Calculated properties

Formula; Case; Theory; Remark; Result
Ga2O3 in the amorphous phase; O atom (bonded to 3 Ga at 1.87 to 2.05 Å), undefected host, quenched structure no. 5; LAK on r2SCAN geometries; "such values missed their lab check; a learned potential made the glass"; C_Q (e²qQ/h) of ¹⁷O -4.03 MHz
near-interface V_O, amorphous Al2O3 on 1L MoS2; 2.6 Å into the amorphous Al2O3 from interface 2, total charge +1, reaction: H in the O vacancy → the vacancy + H on a nearby anion; HISS; "one path at one site in one model; not checked against measurements"; "Ea (forward) 2.27 eV; activation energy of the reverse reaction 0.76 eV; EFS − EIS 1.52 eV"
the reactant complex of the gas-phase ligand exchange Hf(CH3)2I2 + Al(CH3)3 → Hf(CH3)3I + Al(CH3)2I; singlet; PW6B95-D3(BJ)//ωB97X-D3(BJ); not checked against measurements; enthalpy at 298 K with respect to the infinitely separated reactants -82.9 kJ/mol
intermediate in the aqueous cleavage of the Ge-Ge bond of GeH-Ge at a corner of a ten-atom cage cut from germanium and capped with H, as on a (111) face (a cluster model of germanium) by F⁻; "3 further explicit waters, etchant at 1 mol/L, direct path with no adduct; at this point: with the bond broken and a new group on the center"; B3LYP-D4/C-PCM; -; "r(Ge–Ge_leaving) 3.574 Å; new-bond length d(Ge–F) 1.968 Å; new bond–leaving group bond angle 168 °"